First-principles data

With r2SCAN molecular dynamics, we obtain for the recoil ejection of S from the surface of S-modified Mo(100) (1.3 S nm⁻² added to the bare surface) (kick along the outward normal to the S atom, which has 5 S-Mo bonds to the surface and is outermost, 0.79 nm² cell at 0 K, one trajectory after a recoil of 7.391 eV) an atomic-sphere magnetic moment of the S at t = 8.2 fs of 0.00 Bohr magnetons, an atomic-sphere magnetic moment of the S at t = 17.5 fs of 0.00 Bohr magnetons, an atomic-sphere magnetic moment of the S at t = 26.94 fs of 0.01 Bohr magnetons, an atomic-sphere magnetic moment of the S at t = 41.97 fs of 0.66 Bohr magnetons, an atomic-sphere magnetic moment of the S at t = 62.26 fs of 0.82 Bohr magnetons and an atomic-sphere magnetic moment of the S at t = 87.19 fs of 0.91 Bohr magnetons.